Computed values

HSE06@PBE run on trigonal Mg3Zn5CdSe9 [P31m, No. 157] finished: calculated bandgap = 2.37 eV
DFT (r2SCAN) run on cubic NH4At [P-43m, No. 215], (110) face, film 12.3 angstroms in thickness finished: calculated bandgap = 2.87 eV
hybrid DFT (HSE06) run on cubic Fr3IrF6 [Fm-3m, No. 225] finished: calculated bandgap = 3.76 eV
HISS run on trigonal Sr2YS3 [P-3m1, No. 164], (11-20) face, film 8.1 angstroms in thickness finished: calculated bandgap = 0.00 eV